Simulation summary

## FePt2 [I4/mmm, #139]
MS1 results
magnetic moment: 1.24 μB per atom